DFT results

1. CdI2-type magnesium diiodide, +1.2% biaxial strain in the (0001) plane: vdW-DF2 (remark: without LO-TO splitting) highest zone-center phonon frequency 242 cm⁻¹
2. rutile TiO2 (P42/mnm), at 10 GPa: GFN1-xTB (tight binding) calculated smallest direct gap 1.467 eV [measured: TiO2 (rutile, P42/mnm) at ambient pressure: smallest direct gap = 3.2 eV]